DFT results

At the r²SCAN level, the (101) surface of CuInSn [P42/mmc] (7.3 Å film) shows a specific surface energy of 0.6 J/m^2.
At the EV93 level, a neutral Al vacancy (site 3 of 5) in Ti3CoAl8 [P2/m] (24-atom cell) shows a D(E) averaged from about 0.4 eV below to about 0.4 eV above EF of 0.569 states/eV per atom.
According to HSE06+D3(BJ), a neutral H interstitial defect (Hᵢ) in Mo₃WS₆Se₂ [Imm2, #44] (24-atom supercell, referenced to the pure elements) (remark: doubtful: it includes the strain energy of another functional's geometry) has a defect formation enthalpy ΔHf of 1.5 eV.
According to rMS-RPBEl, a neutral Al-on-As antisite defect (Al_As) (next to 4 Ga) in AlGa₃N₂As₂ [Pm, #6] (32-atom supercell, referenced to the pure elements) (remark: doubtful: it includes the strain energy of another functional's geometry) has a defect formation enthalpy ΔHf of -0.5 eV.
At the PET-OMat-S (machine-learned potential) level, Ga-site Si (Si_Ga) (11-fold site) in Ga₄Mg₇ [P6̄m2, #187] (1 out of 12) shows a substitution energy of 0.2 eV.
At the PBEsol level, a neutral Mn monovacancy (V_Mn) (site 2 of 2) in Mn₃Ge [I4/mmm, #139] (calculated in a cell of 32 atoms) shows an average outward displacement of the defect's nearest neighbors of -0.031 angstrom and a largest displacement of a host atom of 0.085 angstrom.
At the rVV10 level, TaZr₂Se₅Te [Cm, #8] shows a D(E) averaged from about 0.4 eV below to about 0.4 eV above EF of 0.423 states/eV per atom, a Hill shear modulus of 21.91 GPa, a VRH Young's modulus of 54.33 GPa and a ν_VRH of 0.240.
At the r²SCAN+rVV10 level, a neutral Fe-on-Ni antisite (site 4 of 4) in Fe4Co5Ni7 [P2/m] (32-atom cell) shows a D(E) averaged from about 0.4 eV below to about 0.4 eV above EF of 0.671 states/eV per atom, a spin polarization around the Fermi energy of -61.04 %, a total magnetization of the cell of 52.71 μ_B and a maximum spin magnetic moment on a single atom of 3.053 μ_B.